DFT results

PET-MAD-S 1.6+D3(BJ) (machine-learned potential) run on SnGeS2Se2 in P3m1, no. 156, SL with (m, n) = (1, 1) finished: isotropic shear modulus μ (Hill approximation) = 19.28 GPa, isotropic Young's modulus in the Voigt–Reuss–Hill (VRH) scheme = 49.53 GPa, elastic stiffness c11 = 116.4 GPa, elastic stiffness c12 = 49.97 GPa, elastic stiffness c13 = 13.16 GPa, elastic stiffness c33 = 35.23 GPa
PET-OMat-S (machine-learned potential) run on CoNiGeSi in Pm, no. 6, SL with (m, n) = (1, 1) finished: isotropic shear modulus μ (Hill approximation) = 64.32 GPa, isotropic Young's modulus in the Voigt–Reuss–Hill (VRH) scheme = 170.1 GPa, maximum phonon frequency at Γ (simulation cell) = 390.4 cm-1